Calculated properties

## Mg2PtPd3 (Cmmm), neutral B interstitial, 36-atom cell, from the pure elements
r²SCAN+D3(BJ)-ATM results
remark: doubtful: it includes the strain energy of another functional's geometry
formation energy: 0.62 eV

## In5AlAs4Sb2 (P1), neutral As vacancy (site 1 of 4), 24-atom cell, from the pure elements
HSE results
remark: doubtful: it includes the strain energy of another functional's geometry
formation energy: 2.59 eV

## HfPdSi (Pnma), neutral Al at an interstitial site, pure-element reservoirs, 24-atom supercell
SevenNet-l3i5 (machine-learned potential) results
formation energy: 3.51 eV

## Ta3Mo5 (R3m), neutral Ta vacancy (next to 4 Mo and 4 Ta), 32-atom cell, Ta-rich growth conditions
r²SCAN+SOC results
formation energy: 3.51 eV

## Li2Cu2TiS4 (I-42m), neutral S vacancy, pure-element reservoirs, 36-atom supercell
r²SCAN+rVV10 results
formation energy: 4.28 eV

## AgCuTl2Cl6 (I4/mmm), neutral Tl-on-Cl antisite defect (site 1 of 2), pure-element reservoirs, 30-atom supercell
GGA-PBEsol results
remark: doubtful: the cell's symmetry or starting geometry may have kept it from a lower structure
formation energy: 0.32 eV

## NaBa4CuC2O10 (I-42m), neutral Ba self-interstitial, pure-element reservoirs, 36-atom supercell
MS-B86bl results
remark: doubtful: it includes the strain energy of another functional's geometry
formation energy: 3.01 eV

## La2Ni3Zn5 (P-4m2), neutral Ni vacancy (5-fold site), 30-atom cell, from the pure elements
HSE results
remark: doubtful: it includes the strain energy of another functional's geometry
formation energy: 0.67 eV